We ran HSE06 on FrAlH2 [Cmcm] and found that its calculated energy band gap is 1.33 eV.